Calculated properties

PBEsol ΔSCF on r2SCAN+rVV10 geometries run on dried amorphous SiO2, with strained, exposed Si and 1.4 free OH per nm², N atom (bonded to 3 C, and to Si of the surface) of intact adsorbed NMe3, coverage 0.69 per nm² (remark: not checked against measurements; one small patch, and a learned potential made the glass; the surface is metastable, as it has a lower form) finished: core-level N 1s binding-energy shift (relative to N bonded to 3 C in gaseous NMe3) = 2.50 eV
r2SCAN ΔSCF on r2SCAN+rVV10 geometries run on Si3N4(0001) (β phase, NH2: 6.0 nm⁻², NH: 6.0 nm⁻²), N atom (in C7H14HfN3; bonded to H, N and Hf; accepting an H bond from N) of the adsorbed product of the step N-Hf(C5H5)(NMe2)2* + N2H4 → N-Hf(C5H5)(NMe2)(NHNH2)* + HNMe2 (earlier: HfCp(NMe2)3 binds at N-H and loses NMe2 as HNMe2), θ = 0.67 nm⁻² (remark: not checked against measurements; the product may have lower forms) finished: chemical shift ΔEb of the nitrogen 1s binding energy relative to nitrogen bonded to 2 hydrogen atoms and to nitrogen in N2H4 vapour = -3.14 eV, N 1s BE shift due to initial-state effects (ref. N bound to 2 H and N in N2H4 vapour) = -0.76 eV, final-state contribution to the N 1s core-level shift relative to N bonded to 2 H and N in gas-phase N2H4 = -2.38 eV
r2SCAN ΔSCF on r2SCAN+rVV10 geometries run on amorphous HfO2 with 6.7 OH per nm², N atom (in C8H25N4Zr; bonded to 2 C and Zr, and to Hf of the surface) of reacted Zr(NMe2)4 (turned into C8H25N4Zr (with H from the slab, on Hf and O)), coverage 0.84 per nm² (remark: not checked against measurements; one small patch, and a learned potential made the glass; other products may be lower) finished: N 1s core-electron binding energy shift (ΔCEBE) from N attached to 2 C and one Zr in gaseous Zr(N(CH3)2)4 = -0.41 eV, initial-state ΔBE of N 1s (reference: N bonded to 2 C and Zr in Zr(NMe2)4 vapor) = 0.60 eV, final-state (screening) part of the N 1s shift (relative to N bonded to 2 C and Zr in gaseous Zr(NMe2)4) = -1.01 eV
r2SCAN ΔSCF run on wurtzite AlN in P63mc, N_i–H_i center, charge -2, atom: N with 1 N at 1.55 Å and 3 Al at 1.79 to 1.89 Å, part of the defect (remark: such values missed their lab check) finished: N 1s core-level shift relative to the perfect crystal = -1.51 eV, initial-state term of ΔEB(N 1s) (defective minus perfect crystal) = -1.47 eV, final-state relaxation contribution to the N 1s BE shift from the perfect-lattice value = -0.04 eV
r2SCAN ΔSCF run on wurtzite GaN in P63mc, point defect Si_N, charge -1, atom: N with 4 Ga at 1.91 to 1.97 Å, 3.3 Å from the defect (remark: such values missed their lab check) finished: N 1s core-level shift relative to the perfect crystal = -0.58 eV, initial-state term of ΔEB(N 1s) (defective minus perfect crystal) = -0.53 eV, final-state relaxation contribution to the N 1s BE shift from the perfect-lattice value = -0.05 eV
PBEsol ΔSCF on r2SCAN+rVV10 geometries run on pristine ruthenium (0001) substrate, N atom (in C8H24N4Ta; bonded to 2 C and Ta) of the adsorbed product of the step Ta(NMe2)5 → Ta(NMe2)4* + NMe2*, θ = 0.99 nm⁻² (remark: not checked against measurements; the product may have lower forms; the hole is probably overscreened in this small cell; a charge-transfer final state, so the main line may lie higher) finished: N 1s core-level shift (CLS) referenced to the average of the distinct N sites bonded to 2 C and Ta in a free Ta(NMe2)5 molecule, with the adsorbate-free substrate's work function added = 0.50 eV